First-principles data

* crystalline Si3Ge (P-4m2) with 3.8×10²⁰ cm⁻³ of Te impurities at 3.12% Ge-site occupancy, periodically doped ordered alloy, neutral impurities, r2SCAN cell parameters from before doping, excluding SOC: TASK on r2SCAN geometries (remark: not checked against measurements) spectral weight kept by the unfolded band (at the Fermi surface) 66 %, share of the band on Te (at the Fermi surface) 9.4 %, share of the band on the replaced atom before doping (at the Fermi surface) 1.1 %
* wurtzite-structure CdSe (P6₃mc) with an In concentration of 1.1×10²¹ cm⁻³, i.e. 6.25% of the Cd replaced, periodically arranged neutral impurities, cell dimensions from r2SCAN+rVV10 for the undoped crystal, no spin-orbit interaction: r²SCAN (remark: not checked against measurements) spectral weight kept by the unfolded band (at the Fermi surface) 61 %, share of the band on In (at the Fermi surface) 28 %, share of the band on the replaced atom before doping (at the Fermi surface) 2.9 %
* Zn-doped Si (Fd-3m, 3.12 at.% substitutional Zn, 1.5×10²¹ cm⁻³), non-SOC calculation, ordered array of neutral impurities, host at its undoped r2SCAN lattice constants: TASK on r2SCAN geometries (remark: not checked against measurements; the band is ill-defined at some k-points) spectral weight kept by the unfolded band (at the Fermi surface) 58 %, share of the band on Zn (at the Fermi surface) 9.5 %, share of the band on the replaced atom before doping (at the Fermi surface) 3.1 %
* bulk CdTe (F-43m) in which 6.25% of the cadmium sites are occupied by copper (impurity density 9.0×10²⁰ cm⁻³), periodically arranged neutral impurities, cell dimensions from r2SCAN+rVV10 for the undoped crystal, no spin-orbit interaction: LAK on r2SCAN geometries (remark: not checked against measurements) spectral weight kept by the unfolded band (at the Fermi surface) 64 %, share of the band on Cu (at the Fermi surface) 23 %, share of the band on the replaced atom before doping (at the Fermi surface) 1.1 %
* P-doped ZnO (P63mc, 6.25% of Zn sites substituted, 2.6×10²¹ cm⁻³), supercell with periodic neutral dopants, lattice constants from r2SCAN for the undoped host, m site, no spin-orbit: TASK on r2SCAN geometries (remark: not checked against measurements) spectral weight kept by the unfolded band (at the Fermi surface) 70 %, share of the band on P (at the Fermi surface) 4.5 %, share of the band on the replaced atom before doping (at the Fermi surface) 2.7 %